Computed values

formula	system	functional	remark	result
β-Si3N4(10-10) with 4.5 NH2 and 4.5 NH per nm²	C atom (bonded to 3 H and Ga; C-Ga 1.99 Å) of intact adsorbed GaMe3, coverage 0.76 per nm²	HSE06 ΔSCF on r2SCAN+rVV10 geometries	not checked against measurements	ΔE_B(C 1s) relative to gas-phase TMGa (C bound to 3 H and Ga) -2.03 eV
OH-terminated α-cristobalite SiO2(101) bearing 4.9 single Si–OH groups per square nanometer	C atom (in C6H19HfInN3O2; bonded to 3 H and N; 4.9 Å above the adsorbate-free surface's top heavy atom; one of 5 alike) of the adsorbed product of the step In-O-H* + Hf(NMe2)4 → In-O-Hf(NMe2)3* + HNMe2 (earlier: InMe3 binds at O-H and loses Me as CH4, then H2O replaces the grafted group's Me with OH, releasing CH4 (twice)), adsorbate coverage of 0.61 per nm²	r2SCAN ΔSCF on r2SCAN+rVV10 geometries	not checked against measurements; the product may have lower forms	core-level C 1s binding-energy shift relative to C bonded to 3 H and N in gaseous Hf(NMe2)4, a mean over 8 such atoms 0.91 eV; ΔE_IS(C 1s) relative to C bonded to 3 H and N in gaseous Hf(NMe2)4, averaged over 8 such atoms 1.38 eV; final-state (screening) contribution to the C 1s core-level shift relative to C bonded to 3 H and N in gaseous Hf(NMe2)4, a mean over 8 such atoms -0.47 eV
bare (-111) surface of monoclinic ZrO2	C atom (in C3H7O; bonded to 3 H and C; one of 2 alike) of reacted Ti(OiPr)4 (split into C9H21O3Ti (on O and Zr) and C3H7O (on Zr)), adsorbate coverage of 0.56 per nm²	PBEsol ΔSCF on r2SCAN+rVV10 geometries	not checked against measurements; other products may be lower	core-level C 1s binding-energy shift (relative to C bonded to 3 H and C in gaseous Ti(OiPr)4) -0.68 eV
clean α-Al2O3(0001) slab	C atom (in C11H10Co2O5; bonded to 2 C and 2 Co) of the adsorbed product of the step CCTBA → CO* + C11H10Co2O5* (CCTBA dissociates at its Co-C bond), adsorbate coverage of 0.73 per nm²	HSE06 ΔSCF on r2SCAN+rVV10 geometries	not checked against measurements; the product may have lower forms	core-level C 1s binding-energy shift (relative to C bonded to 2 C and 2 Co in gaseous CCTBA) -0.56 eV